{"compound": "rearranged form of amorphous Si3N4 with F and NH", "system": "one impact of a neutral 50 eV Ar atom, incident at 30° from the normal, on a line that passes 0.63 Å from N 1.0 Å below the top and 1.27 Å from H 0.8 Å below the top, slab at 0 K, depths below the host's highest atom, negative above it", "method": "r2SCAN molecular dynamics", "remark": "one trajectory, not a mean; a learned potential made the glass", "kinetic energy of the projectile (at 0.8 fs) [eV]": 50.00, "kinetic energy of the projectile (at 5 fs) [eV]": 49.93, "kinetic energy of the projectile (at 9.2 fs) [eV]": 49.68, "kinetic energy of the projectile (at 13.4 fs) [eV]": 49.07, "kinetic energy of the projectile (at 17.7 fs) [eV]": 46.51, "kinetic energy of the projectile (at 22.2 fs) [eV]": 36.03}
{"compound": "amorphous SiO2 (1.4 free OH nm⁻²)", "system": "one impact of a neutral 25 eV Ne atom, target at 0 K, bombarded at normal incidence, line of incidence 0.34 Å from O (0.6 Å below the surface) and 1.46 Å from Si (1.2 Å below), depth zero at the highest host atom, negative on the vacuum side", "method": "r2SCAN molecular dynamics", "remark": "the total energy wasn't well conserved; one trajectory, not a mean; a learned potential made the glass", "kinetic energy of the projectile (at 41.5 fs) [eV]": 2.89, "kinetic energy of the projectile (at 53.5 fs) [eV]": 2.99, "kinetic energy of the projectile (at 101.5 fs) [eV]": 3.08, "kinetic energy of the projectile (at 152.5 fs) [eV]": 2.19, "kinetic energy of the projectile (at 246.5 fs) [eV]": 1.01, "kinetic energy of the projectile (at 324.9 fs) [eV]": 1.04}